compound  space group  case  functional  remark  result  lab value
ordered CdS0.5Se0.5  P3m1  (11-20) slab, t_film = 6.4 Å  HSE06@PBE  -  theoretical Eg 2.63 eV  -
GeSi2N4  Cc  neutral Si vacancy (site 1 of 2), 28-atom cell  DFT-PBE  -  theoretical widest DOS gap near the Fermi level EF 2.159 eV; theoretical highest occupied to lowest unoccupied eigenvalue gap 0.000 eV  -
Hg2P3Cl  C2/c  (001) surface, 7.5 Å film  PBE+D3  doubtful: it includes the strain energy of another functional's geometry  surface energy 0.85 J m-2  -
GaAlAs2  Pmn21  (100) surface, 6.1 Å film  DFT-PBE  -  surface energy 0.60 J m-2  -
wurtzite-derived MgGeN2  -  (010) slab, t_film = 6.7 Å  DFT-PBE  -  average nearest-neighbour interatomic distance 1.872 Å; z_max − z_min of the slab's atomic positions 5.343 Å; min. internuclear distance 1.759 Å  -
layered α-AlLiO2  -  neutral lithium vacancy defect (v(Li)), relative to the pure elements, supercell of 64 atoms  SevenNet-l3i5+D3(BJ) (machine-learned potential)  -  E_form 4.52 eV  -
L21 AlRu2Ti  -  gallium dopant on an aluminum site (Ga(Al)), 1 out of 8  DFT-r2SCAN  doubtful  near-Fermi-level density of states (DOS, window half-width ≈ 0.4 eV) 0.708 states/eV per atom  -
monoclinic InSe  C2/m  -  r²SCAN+D3(BJ)  doubtful  electron band mass 0.22 m0  InSe (phase not stated): electron mass 0.143 m_e
B6P5N  Cm  -  GFN1-xTB (tight binding)  -  theoretical widest DOS gap near the Fermi level EF 1.930 eV; theoretical highest occupied to lowest unoccupied eigenvalue gap 1.930 eV  -
Mg6O5S  P2/m  neutral oxygen vacancy defect (v(O)) (site 2 of 3), relative to the pure elements, supercell of 24 atoms  PBE+D3  doubtful: it includes the strain energy of another functional's geometry  E_form 6.83 eV  -
low-temperature Sn2Ni3  -  (001) slab, t_film = 4.1 Å  DFT-r2SCAN  -  E_vac − EF 4.60 eV  -
AgHF2  R-3m  -  DFT (LDA)  -  theoretical Eg 1.12 eV  -